Computed values

Crystal; Case; Theory; Remark; Result
Ir(CH2CHCH2)(CO)3* dissociation to Ir(CH2CCH2)(CO)3* + H* on CH2CHCH2/Ir(111) with 3.1 CH2CHCH2 species/nm²; supercell area of 1.61 nm²; RPBE//rev-vdW-DF2; the barrier may be far too high, as the path may not begin at the reactant's lowest pose; "energy of the activated complex relative to the reactant in the gas phase 0.93 eV; transition-state energy relative to that on the clean surface, both referenced to the gas phase 2.20 eV"
decomposition of CH3CH2I* to CH2CH2I* + H* on the (0001) surface of ruthenium precovered with ethylbenzene at 1.3 molecules per square nanometer; 1.59 nm² cell, PhEt: ethylbenzene; optB88-vdW//rev-vdW-DF2; "the same calculation in rev-vdW-DF2 missed its lab check on clean surfaces' barriers; any barrier to entering the layer is left out; a reactant or product has no intact minimum; further bonds break past the saddle"; energy of the activated complex relative to the reactant in the gas phase -1.09 eV
reaction Rh(CH2CHCHCH2)(Cp)* → Rh(Cp)* + CH2CHCHCH2* on Rh(211) precovered with 1.7 (Cp) per nm²; supercell area of 1.78 nm²; RPBE//rev-vdW-DF2; "the layer rearranges into a higher form than its reference, and a lower one may exist; the search may have missed a lower arrangement of the layer"; "energy of the activated complex relative to the reactant in the gas phase 0.92 eV; transition-state energy relative to that on the clean surface, both referenced to the gas phase 2.11 eV"
MoO2I2* dissociation to MoO2I* + I* on H/Mo(110) with 10.7 H atoms/nm²; supercell area of 1.12 nm²; r2SCAN+rVV10//rev-vdW-DF2; the same calculation in rev-vdW-DF2 missed its lab check on clean surfaces' barriers; "energy of the activated complex relative to the reactant in the gas phase -4.97 eV; transition-state energy relative to that on the clean surface, both referenced to the gas phase 1.64 eV"